Relaxed structures from a DFT study of these cases:
- an O vacancy with added H near the interface of amorphous Al2O3 on monolayer MoS2
- an O vacancy near the interface of amorphous Al2O3 on monolayer MoS2

They can include metastable forms and reference structures, such as a clean host or a free molecule. Learned potentials proposed many of the starting structures, and made any amorphous part.

A periodic cell (Al60H8Mo16O94S32), relaxed in r2SCAN+rVV10:
210
Lattice="12.6898 0 0 0 10.9897 0 0 0 19.6064" pbc="T T T"
S 0.665 1.41 1.64
S 3.868 1.403 1.567
S 7.045 1.397 1.587
S 10.205 1.4 1.602
S 5.454 4.139 1.577
S 8.622 4.145 1.595
S 11.789 4.146 1.587
S 2.27 4.154 1.593
S 0.679 6.893 1.572
S 3.87 6.882 1.56
S 7.042 6.885 1.583
S 10.191 6.896 1.596
S 2.273 9.633 1.567
S 5.46 9.638 1.569
S 8.623 9.639 1.593
S 11.759 9.636 1.606
Mo 2.286 0.482 3.121
Mo 5.448 0.479 3.131
Mo 3.863 3.23 3.136
Mo 7.034 3.228 3.147
Mo 2.277 5.988 3.129
Mo 5.449 5.971 3.131
Mo 11.787 5.978 3.136
Mo 0.675 8.721 3.131
Mo 3.874 8.712 3.113
Mo 7.035 8.72 3.138
Mo 8.618 0.477 3.155
Mo 11.787 0.475 3.163
Mo 0.684 3.248 3.167
Mo 10.211 3.24 3.157
Mo 8.616 5.972 3.156
Mo 10.194 8.721 3.165
S 0.706 1.396 4.699
S 3.863 1.394 4.685
S 7.024 1.394 4.705
S 10.216 1.404 4.707
S 5.442 4.144 4.699
S 8.616 4.141 4.719
S 2.281 4.169 4.697
S 11.791 4.165 4.712
S 0.688 6.897 4.692
S 3.867 6.895 4.686
S 7.019 6.889 4.699
S 10.206 6.884 4.716
S 2.285 9.616 4.653
S 5.442 9.635 4.685
S 8.606 9.636 4.719
S 11.794 9.631 4.715
H 2.238 10.889 6.509
H 8.596 1.981 7.035
O 12.499 2.743 7.056
O 2.301 2.725 7.441
H 9.048 6.173 7.426
H 3.249 2.35 7.507
O 2.119 10.983 7.462
O 9.178 1.511 7.642
O 10.46 3.919 7.635
Al 10.905 2.141 7.736
O 4.722 2.131 7.78
O 8.416 6.838 7.758
O 0.506 8.793 7.846
O 10.301 9.131 7.753
O 12.03 0.558 7.948
O 6.644 4.527 7.98
O 3.865 4.976 8.031
O 0.875 5.411 7.961
Al 0.927 1.605 8.055
Al 12.078 4.259 8.218
O 5.15 10.031 8.181
Al 2.241 4.247 8.329
O 2.672 7.68 8.275
Al 11.767 9.841 8.283
Al 5.218 3.686 8.405
Al 0.906 7.131 8.426
Al 2.124 9.448 8.357
O 5.661 7.176 8.494
Al 5.312 0.712 8.613
Al 7.071 6.021 8.633
Al 4.008 6.593 8.719
Al 9.213 8.219 8.666
O 6.88 1.283 9.16
Al 5.891 8.816 9.15
O 0.36 3.032 9.315
Al 8.678 1.611 9.404
O 7.675 8.941 9.496
O 1.977 1.225 9.632
O 10.576 2.069 9.703
O 11.525 4.832 9.897
O 9.988 7.321 9.947
O 2.617 3.996 10.043
O 0.126 7.317 9.983
O 9.344 0.069 10.079
O 2.129 9.674 10.126
O 11.959 9.937 10.081
O 5.227 3.549 10.221
O 4.714 0.672 10.386
O 7.495 6.191 10.361
O 3.746 6.386 10.481
Al 1.6 2.67 10.588
Al 11.042 0.373 10.709
O 8.011 2.704 10.676
Al 11.678 3.168 10.696
Al 11.401 6.375 10.707
O 4.965 8.765 10.709
Al 2.969 0.311 10.761
Al 6.24 2.019 10.807
Al 0.466 8.861 10.926
Al 8.224 10.045 10.885
Al 3.954 4.625 11.077
O 12.379 1.339 11.352
Al 8.842 7.177 11.385
Al 3.47 7.885 11.504
O 6.95 0.067 11.569
Al 6.737 5.686 11.84
Al 5.413 10.183 11.766
O 0.492 3.421 11.852
O 9.084 8.885 11.873
O 1.731 8.041 12.046
O 2.503 1.79 12.053
Al 8.777 3.24 12.114
O 10.516 3.527 12.115
O 10.125 6.212 12.095
O 3.657 10.35 12.245
O 12.48 5.817 12.282
O 5.208 5.073 12.373
O 12.009 8.507 12.364
O 10.531 10.909 12.477
O 5.906 2.278 12.615
O 2.837 4.465 12.574
O 7.613 4.405 12.739
Al 0.605 1.748 12.83
O 7.63 6.898 12.784
Al 10.494 9.219 13.043
Al 0.971 4.586 13.102
Al 10.905 4.995 13.112
Al 0.454 7.261 13.131
O 8.712 1.858 13.194
O 4.014 7.32 13.155
O 6.059 9.271 13.178
O 1.253 0.166 13.639
Al 3.114 2.815 13.59
Al 10.248 1.146 13.675
Al 7.053 1.431 13.746
Al 2.985 10.896 13.742
Al 5.985 3.921 13.755
Al 3.454 5.729 13.859
O 11.913 1.677 14.091
O 1.409 2.974 14.137
Al 8.045 5.813 14.136
O 1.601 6.029 14.06
Al 4.854 8.5 14.153
O 9.575 4.875 14.338
O 12.147 4.481 14.355
O 3.67 1.333 14.532
O 4.246 3.959 14.502
O 9.383 8.739 14.481
O 12.086 7.244 14.685
O 6.925 0.038 14.8
O 6.483 5.365 14.822
Al 7.45 9.267 14.752
O 3.563 9.598 14.827
O 6.805 2.761 14.883
O 11.605 9.871 14.879
Al 0.165 0.087 15.02
O 9.706 0.571 15.215
Al 12.517 2.938 15.395
O 5.993 8.368 15.472
O 3.732 6.121 15.617
Al 12.631 5.749 15.727
O 8.388 6.656 15.749
Al 10.023 7.257 15.814
Al 12.483 8.487 15.966
O 1.099 9.717 16.043
Al 9.985 9.932 16.018
Al 9.808 4.463 16.081
O 0.449 1.38 16.235
Al 4.03 1.498 16.291
O 10.728 2.947 16.263
Al 4.212 4.517 16.36
O 10.912 5.798 16.437
Al 2.813 9.632 16.421
O 8.198 9.74 16.434
O 0.581 4.219 16.532
Al 6.974 5.608 16.606
O 0.936 7.078 16.64
Al 7.02 0.13 16.664
Al 9.782 1.517 16.695
Al 6.913 2.875 16.655
O 3.24 3.008 16.707
O 8.23 4.243 16.829
O 10.85 8.476 16.769
O 5.664 1.406 16.852
Al 2.66 6.743 16.913
O 5.768 4.204 17.05
O 2.966 0.277 17.125
O 8.088 1.557 17.167
Al 5.521 8.203 17.164
O 3.594 8.271 17.247
O 10.524 0.113 17.47
Al 1.33 0.86 17.647
Al 1.928 3.835 17.555
O 6.235 6.772 17.68
O 5.899 9.905 17.683
O 2.909 5.25 17.802
H 11.278 10.928 18.061
H 5.34 10.356 18.325
O 1.496 2.423 18.559
O 0.35 10.789 18.571
H 0.621 10.212 19.286
H 1.05 2.408 19.425
